First-principles data

- CsKIn₂O₂ (space group Cm), applied [001]–[010] shear of +2.4%: TASK calculated min. direct gap 2.636 eV